First-principles data

Task: estimate the HSE06 hybrid DFT result for the point defect Fe_Ga in β-gallium oxide (octahedral Ga site, charge +1, 2 unpaired electrons).
Answer: smallest eigenvalue of the on-site force-constant matrix of Fe 26.9 eV/Å², on-site force constant of Fe along the intermediate principal axis 30.1 eV/Å² and on-site spring constant k_max of iron in the direction of greatest stiffness 32.1 eV/Å²